Calculated properties

Task: estimate the r2SCAN result for Cu at a Si site of the coincidence interface joining the (110) face of tetragonal MoSi2 to the (110) face of bcc Ta (one solute atom per 1.06 nm², with Ta strained 1.4% and -3.1% to fit a 3:7 surface-cell match at 24.7° rotation) (remark: not checked against measurements; an idealized interface, with no sites tried inside the Ta; the conductor would break within itself first).
Answer: free-surface segregation energy from a substitutional site in bulk MoSi2 (negative if bound) (solute on the Ta fracture surface) -0.25 eV

Task: estimate the r2SCAN result for Cr on Zn's site in wurtzite ZnO (P63mc) (charge +2, 2 unpaired electrons).
Answer: displacement of Cr from the lattice site 0.01 Å

Task: estimate the PBEsol result for a single Au atom adsorbed at the B step edge (triangular microfacet) of Mg(0001) (remark: the same calculation in r2SCAN+rVV10 missed its lab check on barriers; the adatom is metastable, as it's lower once it enters or rearranges the surface).
Answer: hopping barrier on the upper terrace 0.032 eV, hopping barrier along the step's foot 0.337 eV, barrier for descending the step by a hop, from its upper edge 0.382 eV, Ehrlich-Schwoebel barrier by a hop (descent saddle less terrace saddle) 0.254 eV, barrier for descending the step by exchange, from its upper edge 0.007 eV and Ehrlich-Schwoebel barrier by exchange (descent saddle less terrace saddle) -0.122 eV

Task: estimate the r²SCAN+rVV10//rev-vdW-DF2 result for the reaction (CH3)3CNH2* → CH3C(CH2)(CH3)NH2* + H* on Mo(110) precovered with 10.7 NH per nm² (1.12 nm² cell) (remark: the same calculation in rev-vdW-DF2 missed its lab check on clean surfaces' barriers).
Answer: activation barrier from the adsorbed reactant 1.20 eV, energy of the transition state relative to the gas-phase reactant 0.44 eV and energy of the transition state less that on the clean surface, both relative to the gas 1.27 eV

Q: What does r²SCAN+rVV10 give for Pca2₁ Hf0.75Zr0.25O2 with 6.25% Ca on cation sites, compensated by vacancies on 3.12% of O sites (unstressed, one Hf23Zr7Ca2O62 SQS, +P to −P along the lowest unconstrained path located, 32 f.u. switched) (remark: not checked against measurements)?
A: The switching barrier is 26.1 meV per formula unit.

Task: estimate the r2SCAN result for an O atom (bonded to 3 In; 3.79 Å from the defect) at an O vacancy holding one H (charge +1; as H on metal; the missing O was bonded to 3 In; nearest metals In at 2.1 Å, In at 2.2 Å, In at 2.9 Å, In at 3.7 Å and In at 3.7 Å) in amorphous indium gallium zinc oxide with an atomic ratio of In:Ga:Zn = 4:1:1 (remark: such values missed their lab check; a learned potential made the glass).
Answer: quadrupole coupling C_Q of ¹⁷O 5.44 MHz and field-gradient asymmetry η 0.31

Q: What does TASK on r²SCAN geometries give for GaN (P63mc) at a doping level of 1.2×10²¹ cm⁻³ (2.78% substitution of Ga by Ti) (neutral dopant array, unrelaxed cell (undoped r2SCAN lattice), site symmetry m, SOC off) (remark: the same calculation in HSE06 missed its lab check; another form is close in energy, and other methods may prefer it; dopant states pin the Fermi level, so the carrier count is an estimate)?
A: The calculated change in the band gap on doping (between the host-like band edges) is 0.114 eV.

Task: estimate the r²SCAN molecular dynamics result for one impact of a neutral 25 eV Xe atom on bare TiN(100) (incident along the normal, on a line that passes 1.08 Å from N at the top and 1.12 Å from Ti 0.2 Å below the top, slab at 0 K, depths below the host's highest atom, negative above it) (remark: one trajectory, not a mean).
Answer: kinetic energy of the slab (at 292.7 fs) 5.39 eV

Task: estimate the rev-vdW-DF2 result for a single S-for-Ni substitution 5.0 Å under the mixed Ni–Si termination of NiSi(010) (crystal axes b, a, c in order of increasing length).
Answer: height of S above the clean surface's top atoms -4.90 Å, displacement of S from the lattice site 0.60 Å, distance from S to the nearest Si 2.25 Å, distance from S to the nearest Ni 2.25 Å, Bader charge of S -1.23 e and largest displacement of a host atom 0.35 Å

Task: estimate the PBEsol result for Ru replacing Cu at the Σ5 [001](310) symmetrical tilt boundary of fcc Cu (areal density of 1 Ru per 0.20 nm² of interface, extension normal to the interface at 0 K, in-plane cell vectors frozen, 40-site bicrystal, minimum width 3.6 Å, interfaces 12 Å apart, strain relative to the Ru-free bicrystal length, tensile stress positive) (remark: not fully relaxed).
Answer: normal stress (at 18% strain) 13.7 GPa

Q: What does HSE06 on r²SCAN+rVV10 geometries give for tetragonal (P42/nmc) ZrO2 with Zn on 3.12% of the cation sites and compensating vacancies on 1.56% of the O sites (clamped to the polar phase's (001) plane at 0% biaxial strain, in its own lowest orientation, one quasi-random Zr31ZnO63 cell) (remark: not checked against measurements)?
A: The highest filled level relative to the polar Pca21 film's (aligned at the anions) is -0.20 eV and the lowest empty level relative to the polar Pca21 film's (aligned at the anions) is 0.30 eV.

Task: estimate the DD-r²SCAN result for the Fe–Be complex (FeGa–BeGa) in beta-Ga2O3 (lowest formation energy configuration for each q) (remark: the supercell may bias an open shell's anisotropy; not checked against measurements).
Answer: slope of the formation energy with tensile biaxial strain in the (001) plane (charge 0) 173 meV/% and slope of the formation energy with tensile strain under uniaxial stress along [100] (charge 0) 27 meV/%

Task: estimate the r2SCAN result for an interstitial Mn solute atom in hydrogenated amorphous silicon carbonitride SiCN:H (39% H) (charge state +3, averaged over the lowest-energy site in each cell) (remark: the glass is a bond-switching model; charge or spin leaves the guest in some cells).
Answer: Bader charge of Mn 1.40 e and net spin moment 4 μB

Task: estimate the r2SCAN result for substitutional Sn on Mo sites at the (112)[1-10] symmetric tilt grain boundary of C11b-MoSi2 (solute concentration at the boundary of 1 atom/0.82 nm²) (remark: not checked against measurements).
Answer: free-surface segregation energy from a substitutional site in bulk MoSi2 (negative if bound) (solute at its most stable site on either fracture surface) -5.68 eV

Q: What does PBEsol on r²SCAN+rVV10 geometries give for (001)-oriented polar orthorhombic Hf0.5Zr0.5O2 (space group Pca2_1) between short-circuited (110)-oriented tungsten electrodes (8 cation planes thick, ordered alloy, bcc W strained to fit the film, abrupt single-domain model, polarization counted from cubic fluorite, with 1/2 O removed for each outermost cation at its top interface, at the top electrode) (remark: the same calculation in r2SCAN+rVV10 missed its lab check; includes any change in the interface's bonding)?
A: The change in the electron barrier on polarization switching (pointing away from the electrode minus toward it) is 0.34 eV.

Q: What does HISS give for an O vacancy near the interface of amorphous HfO2 on amorphous Al2O3 (0.9 Å into the amorphous Al2O3 from interface 1, at a site bonded to 2 Al + 1 Hf, Fermi level at the VBM of amorphous HfO2, against O2 molecules) (remark: one site in one model; not checked against measurements)?
A: The formation energy (charge +1) is 3.03 eV and the formation energy (charge 0) is 7.07 eV.

Task: estimate the HSE06 (partly with r²SCAN force constants) + T-matrix and Boltzmann transport result for La on Zn's site in ZnInGaO4 (R3m) (ordered model, charge +1, no free-carrier scattering, 1e20 defects/cm³, 300 K, relaxation-time approximation) (remark: the same calculation in r2SCAN missed its lab check on dopants that give free carriers; the defect's scattering is probably a little low; the real, disordered material conducts heat much less well).
Answer: phonon frequency (below which 50% of the heat is carried) 1.7 THz and phonon mean free path (below which 50% of the heat is carried) 64 nm

Q: What does LAK on r²SCAN geometries give for an In atom (bonded to 6 O; 3.49 Å from the defect) at an O vacancy (charge 0; the missing O was bonded to 3 In and 1 Zn; nearest metals In at 2.0 Å, In at 2.2 Å, In at 2.5 Å, Zn at 3.3 Å and In at 3.5 Å) in a-InZnO (In:Zn = 5:1) (remark: such values missed their lab check, which had only other elements; a learned potential made the glass; it may ionize in a larger cell)?
A: The quadrupole coupling C_Q of ¹¹⁵In is 284 MHz.

Task: estimate the r2SCAN result for an O atom (bonded to 3 Ga; 3.02 Å from the defect) at interstitial H (charge -1; as a hydroxyl; nearest metals Ga at 2.4 Å, Ga at 2.6 Å, Zn at 2.7 Å, Ga at 3.0 Å and Ga at 3.2 Å) in a-GaZnO (Ga:Zn = 5:1) (remark: such values missed their lab check; a learned potential made the glass; metals trap two of the electrons; includes a lasting rearrangement of the glass).
Answer: quadrupole coupling C_Q of ¹⁷O 3.48 MHz and field-gradient asymmetry η 0.79

Task: estimate the optB88-vdW//rev-vdW-DF2 result for adsorbed CH2OH on Ir(211) (cyclopentadienyl precoverage 1.6 nm⁻²) (slab cell with a surface area of 1.82 nm²) (remark: the same calculation in rev-vdW-DF2 missed its lab check on clean surfaces; an adsorbed state may be short-lived; the clean surface's cell may differ in width).
Answer: change in adsorption energy from the clean surface (positive if weaker) 0.15 eV

Task: estimate the r²SCAN+rVV10 with HSE06 band edges result for a F interstitial defect (F_i) in ZnMgSe2 (No. 115) (ordered alloy, chemical potentials referenced to the elemental phases) (remark: a lower state may be missing; not checked against measurements).
Answer: formation energy with Fermi level in mid gap -3.19 eV and most stable charge with Fermi level in mid gap -1 e

Task: estimate the optB86b-vdW on r²SCAN geometries result for vacancy-mediated Co diffusion in IrSi (No. 62) (Si sublattice, paired with V_Si, lattice parameters b < a < c) (remark: the same calculation in r2SCAN missed its lab check; an upper bound).
Answer: activation energy of diffusion at a fixed vacancy concentration 0.38 eV

Q: What does r²SCAN+rVV10 give for the reaction Si-O + H2S → Si-SH + H-O of one molecule with one Si-O bond in F-doped silicon oxide (SiOF) with 7 at.% F (amorphous Si36F8O68 model) (one bond chosen for product stability, 1.63 Å long, coordination 4 O at the attacked Si and 2 Si at the leaving O, angle at that O 128°) (remark: not checked against measurements; the glass is a bond-switching model)?
A: The energy of the molecule beside the bond before it reacts (relative to the free gas and the empty glass) is 0.00 eV.

Task: estimate the TASK on r²SCAN geometries result for rutile GeO2 (P42/mnm) with Hf at 6.25% of the Ge positions and a dopant density of 2.2 × 10²¹ /cm³ (without spin-orbit coupling, periodic arrangement of neutral dopant atoms, undoped bulk r2SCAN cell dimensions) (remark: not checked against measurements).
Answer: number of free carriers per dopant in the host's bands 0.00